Within DFT-r2SCAN, CoGaMn2Y2 (C2/m) is found to have a volumetric mass density of 6.24 g cm⁻³, an energy relative to competing phases of 143 meV/atom, an atomization energy per atom of 3.95 eV/atom and a total DOS at the Fermi energy of 0.64 per eV per atom.